First-principles data

compound; space group; system; method; remark; result
gaseous Ru(OMe)2⁻; -; quartet, anion of: dimethoxoruthenium; ωB97X-D3(BJ); -; zero-point energy correction 2.191 eV
dissociative ionization of gas-phase ReF6 by electron impact to give ReF5⁺ + F + 2e⁻; -; -; CCSD(T)//ωB97X-D3(BJ); "not checked against measurements; some of this molecule's thresholds have a large triples correction"; minimum energy thermochemically required for the reaction at 0 K 14.27 eV
Co; P63/mmc; randomly distributed C interstitials, 12.0 per 100 lattice sites, begun with parallel moments, atoms at rest, averaged over directions, two spin channels in parallel; PBEsol + Kubo-Greenwood; "not checked against measurements; spin mixing could raise it; functionals differ widely on it"; "ρ_res 46.6 uOhm cm; specific residual resistivity of the defects ρ0/c 3.9 μΩ cm per % of sites"
gaseous Re(OH)4; -; name: tetrahydroxorhenium; B2GP-PLYP-D3(BJ)//ωB97X-D3(BJ); -; ΔEel(doublet → quartet) 0.35 eV